K4RuO4 (space group I4/m) was studied in r²SCAN, where its C11 equals 58.3 GPa, its C12 equals 15.3 GPa, its C13 equals 22.8 GPa, its C33 equals 79.8 GPa, its C44 equals 9.2 GPa and its C66 equals 27.7 GPa.
the cesium gadolinium mercury sulfide CsGdHgS3 (space group Cmcm) was studied in r²SCAN+rVV10 shifted to the HSE06 gap, where its threshold energy for direct absorption of 1 per micrometer equals 3.09 eV, its theoretical optical absorption onset relative to Eg equals 0.06 eV, its threshold energy for direct absorption of 10 per micrometer equals 3.75 eV, its α_dir(589 nm) equals 0.00 per μm and its theoretical maximum power conversion efficiency of a 0.5 μm thick solar cell from direct absorption equals 3.6 %.
the lithium calcium manganese chloride Li2CaMnCl6 (space group R3) was studied in HSE06, where its magnitude of the largest Mn magnetic moment within atomic spheres equals 4.51 Bohr magnetons.
Within r²SCAN, VRu4Ga3 intermetallic (space group I4/mmm) is found to have a reflection dip wavelength λ_dip of 690 nm and a reflectance at the dip minimum of 52 %.